First-principles data

With PBE, we obtain for MgZnO2 in P3m1 (+1.6% biaxial strain in the (0001) plane) an energy relative to the unstrained cell of 3.739 meV/atom and a mean in-plane stress, positive in tension of 3.017 GPa.